First-principles data

Ca3Zn2Ge4 in C2/m by PET-OMAD-S (machine-learned potential) -> formation energy -0.54 eV/atom
Co3AuSn2 in P-3m1 by DFT (PBEsol) -> formation energy 0.05 eV/atom
YCuHf2N4 in Cmcm by HSE06 hybrid DFT -> formation energy -1.40 eV/atom
MgCd2Hg2S5 in I-4m2 by DFT-LDA (remark: doubtful: it includes the strain energy of another functional's geometry) -> formation energy -0.73 eV/atom
Hf2SiAsTe2 in P-4m2, ultrathin sheet, 1-layer-thick film by PET-OMAD-S (machine-learned potential) (remark: doubtful: it includes the strain energy of another functional's geometry) -> formation energy -0.79 eV/atom
MgCu2I4 in I-42m by PBEsol+D3(BJ) -> formation energy -0.78 eV/atom
NaSrPb3B3N6 in R-3m by SCAN (remark: doubtful: it includes the strain energy of another functional's geometry) -> formation energy -0.49 eV/atom
Sc4Co in I4/m by HSE06 hybrid DFT (remark: doubtful: it includes the strain energy of another functional's geometry) -> formation energy -0.06 eV/atom
TiW2NbSe8 in P-6m2 by optPBE-vdW -> formation energy -0.72 eV/atom
TiNiCuAl in F-43m by r2SCAN meta-GGA -> formation energy -0.51 eV/atom
Co6Ni3Cu in Amm2 by SevenNet-0 (machine-learned potential) -> formation energy 0.05 eV/atom
SrH4N2 in I4_1/amd by HSE06 hybrid DFT -> formation energy -0.63 eV/atom; vs experimental value: formation enthalpy = -83.2 kcal/mol, or -0.515 eV/atom (298 K)
ScGeSe3 in Cmc2_1 by HSE06 hybrid DFT (remark: doubtful: it includes the strain energy of another functional's geometry) -> formation energy -1.01 eV/atom
TlInAs2P4Se12 in P1 by MS2 (remark: doubtful: it includes the strain energy of another functional's geometry) -> formation energy -0.12 eV/atom
Mg2PbSe2Te in Cmc2_1 by HSE06 hybrid DFT (remark: doubtful: it includes the strain energy of another functional's geometry) -> formation energy -1.00 eV/atom
Mn2AuC in R-3m by HSE06 hybrid DFT (remark: doubtful: it includes the strain energy of another functional's geometry) -> formation energy 0.23 eV/atom
AlInB4N2Sb4 in Cm by HSE06 hybrid DFT (remark: doubtful: it includes the strain energy of another functional's geometry) -> formation energy 0.09 eV/atom
Y6AuSe5 in C2/m by vdW-DF-C09 (remark: doubtful: it includes the strain energy of another functional's geometry) -> formation energy -1.79 eV/atom
Y2TiInN in P4/mmm by DFT (PBEsol) -> formation energy -1.01 eV/atom
Sn6AsTe3S2 in C2/m by HSE06 hybrid DFT (remark: doubtful: it includes the strain energy of another functional's geometry) -> formation energy -0.22 eV/atom
BeZn2SeTe2 in P3m1 by r2SCAN meta-GGA -> formation energy -0.61 eV/atom
Sc5Te3 in P63/mcm by r2SCAN meta-GGA -> formation energy -0.94 eV/atom
Sb4SiSe7S in R3m by PBEsol+D3 -> formation energy -0.27 eV/atom
Hf3ZrO in Pm-3m by MACE-MPA-0 (machine-learned potential) -> formation energy -1.11 eV/atom